GAM predicts that BaRa3Pd2O6 (C2) has an E_form of -1.56 eV per atom. optB86b-vdW gives CaPbF4 (No. 141) (remark: doubtful: it includes the strain energy of another functional's geometry) an E_form of -3.32 eV per atom. r2SCAN gives AlSc6N7 (No. 71) an E_form of -2.03 eV per atom. r2SCAN+D3(BJ) gives BS (Fmm2) an E_form of -0.53 eV per atom. PBEsol predicts that TaSb4 (C2/c) has an E_form of 0.14 eV per atom. PET-OMat-S (machine-learned potential) gives InCoPdSc (No. 216) an E_form of -0.50 eV per atom. PET-OMat-S (machine-learned potential) predicts that YSc2N3 (No. 63) has an E_form of -1.85 eV per atom. r2SCAN+rVV10 predicts that SnAgAu2 (No. 123) has an E_form of -0.05 eV per atom. r2SCAN predicts that Ca5SrGe2O2 (No. 139) has an E_form of -1.70 eV per atom. BLYP predicts that Sr3PN (Cm) (remark: doubtful: it includes the strain energy of another functional's geometry) has an E_form of -0.99 eV per atom. LDA predicts that MgScCuZn (F-43m) has an E_form of -0.28 eV per atom. LAK gives Ga3AuPd2Mg3 (No. 189) (remark: doubtful: it includes the strain energy of another functional's geometry) an E_form of -0.42 eV per atom.